Calculated properties

Ga4P3As (Cm), +1.5% uniaxial strain along [010] by DFT (PBE) → electron band mass 0.08 mₑ
TiMgO3 (P4mm, No. 99) by r²SCAN+D3(BJ) (remark: doubtful) → electron band mass 1.02 mₑ
W5S6Se4 (Cm, No. 8), (001) plane strained biaxially by -2.4%, remaining dimensions unchanged by r²SCAN+D3(BJ) (remark: doubtful) → electron band mass 0.50 mₑ
W2SSe3 (C2/m) by SCAN (remark: doubtful) → electron band mass 0.50 mₑ
AlScO3 (C2/c, No. 15), under 12 GPa by DFT (r2SCAN) (remark: doubtful) → electron band mass 2.37 mₑ
Pb2HfZrO6 (I4/m) by DFT (PBE) → electron band mass 0.30 mₑ
Pb2STe (C2/m, No. 12), +1.5% uniaxial deformation along [001] by DFT (PBEsol) → electron band mass 0.12 mₑ
Cd4SnSiO8 (P2/m) by DFT (PBE) → electron band mass 0.15 mₑ
CdZnS2 (P3m1), +3% biaxial strain in the (0001) plane by DFT (PBEsol) → electron band mass 0.12 mₑ
Cd2GeSiN4 (Pc, No. 7) by DFT (PBE) → electron band mass 0.20 mₑ
BiAlO3 (R3m), +3% biaxial strain in the (0001) plane by DFT (PBEsol) → electron band mass 0.34 mₑ
SrAl2ZrO6 (I-42m), at 2.5 GPa by DFT (LDA) → electron band mass 1.27 mₑ
Nb2LiNaO6 (R3, No. 146), biaxially strained by +3.6% in the (0001) plane by DFT (PBEsol) (remark: doubtful) → electron band mass 1.28 mₑ
Al2YLaO6 (R32, No. 155), +3.6% uniaxial deformation along [11-20] by r²SCAN+D3(BJ) (remark: doubtful: the cells may differ in a second way, such as a distortion that only some of them made, so their differences needn't come from the stated change) → electron band mass 1.12 mₑ
FeKSe2 (C2/c, No. 15), biaxially strained by +1.5% in the (001) plane by DFT (PBEsol) (remark: doubtful) → electron band mass 2.24 mₑ
W3S4Se2, sheet, +1.2% biaxial strain in its plane by GLLB-SC → electron band mass 0.29 mₑ
Ge3SiO8 (Cmmm, No. 65) by DFT (r2SCAN) → electron band mass 0.31 mₑ
MgPbSeTe (P3m1, No. 156), in the unit cell of PbCdSeTe by WC → electron band mass 0.40 mₑ
SrCaZrTiO6 (P-42c), -1% uniaxial strain along [001] by r²SCAN+D3(BJ)-ATM (remark: doubtful) → electron band mass 1.23 mₑ
SnGeO4 (Pmn21, No. 31), biaxially strained by +2% in the (010) plane by vdW-DF-cx → electron band mass 0.18 mₑ
Sn2Ge2SeS2Te (Pm, No. 6) by DFT (LDA) → electron band mass 0.45 mₑ
NbLi2SbO6 (R-3, No. 148) by WC → electron band mass 0.70 mₑ
AlInZn3O6 (R3m, No. 160) by DFT (r2SCAN) → electron band mass 0.23 mₑ
SrAl2B2O7 (R32) by DFT (PBEsol) → electron band mass 0.54 mₑ
ScGe2SbTe5 (P3m1), +1% uniaxial strain along [11-20], other dimensions held by DFT (LDA) → electron band mass 0.27 mₑ
NbScCa2O6 (Pmm2, No. 25) by rSCAN (remark: doubtful) → electron band mass 1.06 mₑ
orthorhombic tridymite (SiO2) (C2221, No. 20) by DFT (LDA) → electron band mass 0.56 mₑ [lab value: SiO2 (amorphous): electron mass = 0.5 m_e (film, tunnelling effective mass, thermally grown thin oxide, Fowler-Nordheim tunnelling)]
Zr2SrBaO6 (Amm2, No. 38), (001) plane strained biaxially by +1%, remaining dimensions unchanged by DFT (PBEsol) → electron band mass 0.52 mₑ
insoluble anhydrite (CaSO4), +1.6% [100] uniaxial strain, lateral dimensions fixed by DFT (r2SCAN) → electron band mass 0.52 mₑ
4H-ZnS by PBE+D3(BJ) → electron band mass 0.17 mₑ [lab value: ZnS (phase not stated): electron mass = 0.27 m_e]
SnGeN2 (Ima2, No. 46), biaxially strained by -3% in the (010) plane by DFT (PBE) → electron band mass 0.27 mₑ
Cs2S3 (Cmc21, No. 36) by DFT (r2SCAN) → electron band mass 0.68 mₑ